{"formula": "ZrPd5In4", "sg": "P4/mmm", "case": "(110) surface, 9.4 Å film", "xc": "MS-B86bl", "remark": "doubtful: it includes the strain energy of another functional's geometry", "surface energy γ [J m⁻²]": 0.86}
{"formula": "InS (indium monosulfide)", "case": "germanium replacing indium (Ge_In) in a sheet, 1 in 18", "xc": "HSE12s", "electron affinity [eV]": 4.57}
{"formula": "tetragonal Mo2CrPtN", "sg": "P4/mmm, No. 123", "case": "neutral nitrogen vacancy (V_N), 30-atom cell", "xc": "DFT (PBEsol)", "density of states within about 0.4 eV of the Fermi energy [states/eV per atom]": 0.915, "spin polarization near the Fermi level [%]": -1.10, "total magnetization of the cell [μ_B]": 3.33, "max. atomic spin moment ms [μ_B]": 0.989}
{"formula": "tetragonal NbRu2Cu", "sg": "P4/mmm, No. 123", "case": "iron replacing ruthenium (Fe_Ru), 1 in 16", "xc": "r2SCAN meta-GGA", "remark": "doubtful: the cells may be in different spin or electronic states, so their differences needn't come from the stated change", "lattice constant a [Å]": 3.943, "unit cell dimension c [Å]": 3.602, "average of the 12 shortest interatomic distances from the doping site [Å]": 2.707, "change in average atomic volume [%]": 0.058}
{"formula": "MgInVCl6", "sg": "P312", "case": "(11-20) surface, 12.6 Å film", "xc": "mBEEF", "theoretical bandgap energy [eV]": 0.69}
{"formula": "ScAlN2", "case": "(001) film, about 8 Å thick ({100} on the underlying cubic axes), with Y for the outermost Sc", "xc": "DFT (PBEsol)", "nearest-neighbor distance averaged over all atoms [Å]": 2.018, "thickness between the outermost atoms [Å]": 6.515, "distance from a substituent to the closest unsubstituted atom of the slab [Å]": 2.183}
{"formula": "orthorhombic Zr2Zn3(001)", "sg": "Cmcm, No. 63", "case": "6.3 Å film", "xc": "HSE06 hybrid DFT", "theoretical bandgap energy [eV]": 0.00}
{"formula": "hexagonal ordered Hf2CSi0.5Ge0.5(11-20)", "sg": "P-6m2, No. 187", "case": "8.1 Å film", "xc": "DFT (PBEsol)", "surface energy γ [J m⁻²]": 2.43}
{"formula": "RbK2NbO4", "sg": "I-42m", "case": "(100) surface, 5.9 Å film", "xc": "HSE06 hybrid DFT", "theoretical min. direct gap [eV]": 4.450}
{"formula": "trigonal In5AlAs3Sb3", "sg": "P3m1, No. 156", "case": "neutral antisite antimony on the arsenic sublattice (Sb_As) (site 2 of 3), 36-atom cell", "xc": "r2SCAN meta-GGA", "mean outward relaxation of the nearest neighbours around the defect [Å]": 0.136, "largest atomic shift in the host crystal [Å]": 0.160}
{"formula": "triclinic Cd2SnSe2S2", "sg": "P1, No. 1", "xc": "r2SCAN meta-GGA", "volume per atom [Å³/atom]": 27.4}
{"formula": "monoclinic CuIrS2(100)", "sg": "C2/m, No. 12", "case": "17.5 Å film", "xc": "r2SCAN meta-GGA", "ionization energy [eV]": 4.16}